Cd1 Hg1 Li4 S8 Sn2 (space group P-4) by r2SCAN+rVV10 → heat of formation -0.93 eV per atom
Ni2 Pd4 Pt3 (151) surface (space group Cmmm) by r2SCAN → work function 4.96 eV
Ni2 Si1 Zr1 (space group P6_3/mmc) by r2SCAN (remark: the magnetic order is undecided) → largest atomic magnetic moment 0.11 μ_B, saturation magnetization 0.05 T, absolute spin polarisation at the Fermi level 38 %, FM stabilisation energy against the most favourable competing order 1 meV per magnetic atom
K2S2 (space group Cmce) by HSE06 → theoretical bandgap 3.15 eV